Simulation summary

r2SCAN gives Mg2Ni3Sn [P63/mmc] a Drude plasma frequency of 3.43 eV, a root mean square (RMS) electron velocity on the Fermi surface of 3.88 ×10⁵ m/s, a ρ0λ product of 18.2 ×10⁻¹⁶ Ω m², a plasma frequency along the direction where it is lowest of 3.07 eV, a highest plasma frequency ωp in any direction of 4.05 eV and a resistivity × MFP along the best axis of 13.5 ×10⁻¹⁶ Ω m².